{"formula": "B₅H₉", "sg": "I4mm", "case": "(110) slab", "xc": "r²SCAN", "ionization energy [eV]": 7.44}
{"formula": "Na2MgGeTe4", "sg": "I-4", "xc": "r²SCAN", "mean atomic volume [A^3/atom]": 35.2}